First-principles data

| formula | space group | theory | remark | mixing enthalpy with respect to Pm RuPd3Ge4 and Pm RuPd3Si4 [meV per atom] |
|---|---|---|---|---|
| RuPd3SiGe3 | Pm | revTPSS | doubtful: it includes the strain energy of another functional's geometry | 10.97 |